First-principles data

The neutral point defect Vac_Zn (next to 6 Sc and 3 Zn) in ScZn₂ (P6̄2m) (27-atom cell) was studied in r2SCAN+D3(BJ), where its electronic DOS in a window of about ±0.4 eV centered on the Fermi energy equals 0.554 states/eV per atom.
The point defect Zn_In (site 1 of 2) in In₂Al₅As₇ (R3m) (1 in 6) was studied in HSE06 (remark: doubtful), where its net spin magnetization integrated over the cell equals 0.000 μB and its max. atomic spin moment m_s equals 0.000 μB.
The (110) face of Ca₂MgAu (P4/mmm) (5.1 Å film) was studied in sX-LDA, where its computed E_g equals 0.00 eV.
The (100) surface of YTaGe (P4/nmm) (4.0 Å film) was studied in HSEsol+SOC, where its electron work function equals 3.39 eV.
Within HSE06+D3(BJ), the point defect As_Se (site 1 of 3) in TaW₃S₂Se₆ (P6̄m2) (1 in 18) is found to have an electronic DOS in a window of about ±0.4 eV centered on the Fermi energy of 0.152 states/eV per atom.
Within PBEsol+DMFT, A15 V₃Pd is found to have a largest lasting magnetic moment of any d shell in the paramagnetic regime of 0.412 μB, a largest instantaneous d-electron local moment of 1.968 μB and a quasiparticle mass renormalisation of 1.433.
Within PBEsol, sodium hydroselenide (Ama2) is found to have a bulk modulus of 11 GPa.
Within LDA, NpSi2 (C2/c) is found to have an electronic DOS in a window of about ±0.4 eV centered on the Fermi energy of 1.921 states/eV per atom and a max. atomic spin moment m_s of 3.249 μB.